{"compound": "Sr3Rh2O7", "space_group": "I4/mmm", "method": "DFT (r2SCAN)", "magnetic moment [μB/atom]": 0.18}
{"compound": "Ba3SrIr2O9", "space_group": "C2/c", "method": "DFT (r2SCAN)", "magnetic moment [μB/atom]": 0.00}
{"compound": "MnIrZn2", "space_group": "I4/mmm", "method": "DFT (r2SCAN)", "magnetic moment [μB/atom]": 1.06}
{"compound": "Na4Sc3TcO8", "space_group": "R-3m", "method": "DFT (r2SCAN)", "magnetic moment [μB/atom]": 0.00}
{"compound": "Ba6Zn5", "space_group": "Immm", "method": "DFT (r2SCAN)", "magnetic moment [μB/atom]": 0.04}
{"compound": "Ti2Fe3Ir", "space_group": "P63/mmc", "method": "DFT (r2SCAN)", "magnetic moment [μB/atom]": 0.89}
{"compound": "Hf5CoZn4", "space_group": "P4/mmm", "method": "DFT (r2SCAN)", "magnetic moment [μB/atom]": 0.14}
{"compound": "Mg4MnO5", "space_group": "C2/m", "method": "r²SCAN+U", "magnetic moment [μB/atom]": 0.00}
{"compound": "MoNi2Rh2", "space_group": "C2/m", "method": "DFT (r2SCAN)", "magnetic moment [μB/atom]": 0.18}
{"compound": "Y2Ru3Al", "space_group": "P63/mmc", "method": "DFT (r2SCAN)", "magnetic moment [μB/atom]": 0.36}
{"compound": "Y2NiCoO6", "space_group": "P21/c", "method": "r²SCAN+U", "magnetic moment [μB/atom]": 0.30}
{"compound": "Rb2Mg3NpF12", "space_group": "R-3m", "method": "r²SCAN+U", "magnetic moment [μB/atom]": 0.17}
{"compound": "FrNp3O9", "space_group": "P-1", "method": "r²SCAN+U", "magnetic moment [μB/atom]": 0.00}
{"compound": "Sc3Mg2", "space_group": "P4/mmm", "method": "DFT (r2SCAN)", "magnetic moment [μB/atom]": 0.00}
{"compound": "samsonite (Ag4MnSb2S6)", "method": "DFT (r2SCAN)", "magnetic moment [μB/atom]": 0.00}
{"compound": "NaMnBr4", "space_group": "C2/c", "method": "r²SCAN+U+rVV10", "magnetic moment [μB/atom]": 0.00}